{"formula": "bare, unpassivated (-111) surface of the monoclinic polymorph of HfO2", "case": "surface Hf atom (bonded to 6 O, and to Cl of the adsorbate; 1.4 Å below the adsorbate-free surface's top heavy atom) beside intact adsorbed SiMe3Cl, adsorbed at an areal density of 0.76/nm²", "xc": "HSE06 ΔSCF on r2SCAN+rVV10 geometries", "remark": "its lab check passed, but had no case like this; its calibration, in a metal, may not carry over; at best metastable, as a reacted form is lower; less sure for a transition metal in a compound", "Hf 4f7/2 XPS peak position on a binding-energy scale zeroed at the adsorbate-free surface's vacuum level and calibrated with one measured line [eV]": 21.74}